* Cd2Ga4P4S4Si (space group P-4, No. 81): r2SCAN meta-GGA heat of formation -0.58 eV atom⁻¹